We ran r²SCAN+rVV10 on Ag<sub>3</sub>ScAl<sub>2</sub>O<sub>6</sub> [C2/m] (remark: doubtful: it includes the strain energy of another functional's geometry) and found that its energy of mixing from AgAlO2 and AgScO2 in the R-3m structure is 28.49 meV/atom.